{"compound": "non-crystalline InGaZnO4", "system": "Zn atom (neighbours O at 1.89, 1.95, 2.01 and 2.04 Å; nearest metal In at 2.99 Å; 3.77 Å from the defect) at interstitial H (charge +1; as a hydroxyl; nearest metals Ga at 2.3 Å, In at 2.6 Å, Ga at 2.6 Å, Zn at 2.7 Å and Ga at 2.9 Å)", "method": "HSE06 ΔSCF on r²SCAN geometries", "remark": "not checked against measurements; a learned potential made the glass; without the cell's charged background, about 0.2 eV higher per unit of positive charge", "core-level Zn 2p binding-energy shift (relative to its element's mean in the defect-free film) [eV]": -0.22}